Calculated properties

ωB97X-D3(BJ) run on Ru(dmbd)(CO)₂(g) + H₂S(g) → RuH(dmbd)(SH)(CO)₂(g) (oxidative addition), dmbd: 2,3-dimethylbutadiene finished: entropy change from separated reactants to the transition state on the singlet potential energy surface at 298 K and 1 bar = -165.8 J/(mol K), ΔZPE‡ (singlet, relative to separated reactants) = 4.4 kJ mol⁻¹
r2SCAN meta-GGA run on a-In–Ga–Zn–O with cation ratio In:Ga:Zn = 5:1:6, O atom (bonded to 4 In; 3.27 Å from the defect) at an O vacancy holding one H (charge -1; as H on metal; the missing O was bonded to 4 In; nearest metals In at 1.5 Å, In at 2.1 Å, In at 2.2 Å, In at 2.5 Å and Zn at 3.7 Å) (remark: such values missed their lab check; a learned potential made the glass; it may ionize in a larger cell; metals trap two of the electrons, and in HSE06 such forms are almost never as stable as charge +1) finished: electric quadrupole coupling constant C_Q of the O-17 nucleus = 2.28 MHz, asymmetry parameter of the nuclear quadrupole interaction = 0.37
DD-PBE0 on HSE06 geometries run on hexagonal La2O3 (P-3m1), N on O's site next to Si on La's site, charge +3, spin 1/2, on the O site with 4 La at a mean 2.39 Å, about C1 symmetry, nucleus: La with 7 O at 2.30 to 2.86 Å, 3.63 Å from the atom with the most spin finished: Voronoi spin population of the atom = 0.003 electrons
r2SCAN on HSE06 geometries run on α-Ge, Mnᵢ, at the measured lattice, charge +1, spin 2, about C3v symmetry, nucleus: Ge with 4 Ge at 2.43 to 2.53 Å and 1 Mn at 2.88 Å, 2.88 Å from the atom with the most spin, mean of 3 alike (remark: the isotropic part lacks core polarization) finished: a_iso(⁷³Ge) = -1.03 MHz, ⁷³Ge anisotropic hf coupling A_aniso (A∥ = A_iso + 2A_aniso) = 0.27 MHz